DFT results

1. 4H-silver monoiodide, 2D sheet, 3L: HISS calculated band gap 3.19 eV; vs observed: bulk AgI (phase not stated): band gap = 2.8 eV (298 K)
2. ZrNb<sub>2</sub>C<sub>2</sub>, (100) surface slab, thickness: approx. 10 Å, indexing: ordered cell: HISS calculated band gap 0.00 eV